crystal, symmetry, case, method, result
ordered Si0.5Ge0.5, P6_3/mmc, -, GFN1-xTB (tight binding), "near-Fermi-level density of states (DOS, window half-width ≈ 0.2 eV) 0.496 states/eV per atom; Fermi velocity averaged over the Fermi surface 6.301 10⁵ m/s; total energy with respect to the I-4m2 structure -53.25 meV/atom"
AuAg3In3Ga, Amm2, -1% biaxial strain parallel to (010), PW91, "near-Fermi-level density of states (DOS, window half-width ≈ 0.2 eV) 0.325 states/eV per atom"
NbOsCo3Cu3, P-4m2, -, BLYP, "near-Fermi-level density of states (DOS, window half-width ≈ 0.2 eV) 1.085 states/eV per atom; spin polarization near the Fermi level -17.64 %; maximum local spin moment 0.872 Bohr magnetons"
AgGaOS, R3m, -, PBE, "near-Fermi-level density of states (DOS, window half-width ≈ 0.2 eV) 0.109 states/eV per atom"
Li6CS, P-6m2, "+3% biaxial strain in the (0001) plane, other dimensions held", PBEsol, "near-Fermi-level density of states (DOS, window half-width ≈ 0.2 eV) 0.097 states/eV per atom"
AuCu3Ge4, P2/m, -3% uniaxial strain parallel to [100], PBEsol, "near-Fermi-level density of states (DOS, window half-width ≈ 0.2 eV) 0.334 states/eV per atom; energy relative to the unstrained structure 8.146 meV/atom; axial stress under uniaxial loading (tensile positive) -5.648 GPa"
HfSnS4, Cmmm, -, PBEsol, "near-Fermi-level density of states (DOS, window half-width ≈ 0.2 eV) 0.072 states/eV per atom"
VReS2Se2, P3m1, on the lattice of MoReS2Se2, PBE+D3(BJ), "near-Fermi-level density of states (DOS, window half-width ≈ 0.2 eV) 0.816 states/eV per atom; spin polarization near the Fermi level -13.60 %; maximum local spin moment 0.504 Bohr magnetons"
AlTa3, R-3m, -, PBEsol, "near-Fermi-level density of states (DOS, window half-width ≈ 0.2 eV) 0.837 states/eV per atom; Fermi velocity averaged over the Fermi surface 4.421 10⁵ m/s"
ScTaC2, P63/mmc, +1% biaxial strain in the (11-20) plane, PW91, "near-Fermi-level density of states (DOS, window half-width ≈ 0.2 eV) 0.160 states/eV per atom"
ordered Sn0.125Ge0.875, Cm, pressure: 1 GPa, PBE+rVV10L, "near-Fermi-level density of states (DOS, window half-width ≈ 0.2 eV) 0.041 states/eV per atom"
ordered Hf0.5Ti0.5N, P4/mmm, +2% biaxial strain parallel to (001), PW91, "near-Fermi-level density of states (DOS, window half-width ≈ 0.2 eV) 0.419 states/eV per atom; Fermi velocity averaged over the Fermi surface 7.213 10⁵ m/s"
Co2NiSi6, I4/mmm, -, PBEsol, "near-Fermi-level density of states (DOS, window half-width ≈ 0.2 eV) 0.244 states/eV per atom"
CoPtAl2, P4/mmm, -, PBE, "near-Fermi-level density of states (DOS, window half-width ≈ 0.2 eV) 0.327 states/eV per atom; Fermi velocity averaged over the Fermi surface 6.802 10⁵ m/s; spin polarization near the Fermi level 24.74 %; maximum local spin moment 0.784 Bohr magnetons"
Cd2AsCl, R-3m, -, PW91, "near-Fermi-level density of states (DOS, window half-width ≈ 0.2 eV) 0.210 states/eV per atom; Fermi velocity averaged over the Fermi surface 5.604 10⁵ m/s"
InAu2Sn, F-43m, in the AgAu2Sn lattice, r2SCAN, "near-Fermi-level density of states (DOS, window half-width ≈ 0.2 eV) 0.443 states/eV per atom; Fermi velocity averaged over the Fermi surface 11.77 10⁵ m/s"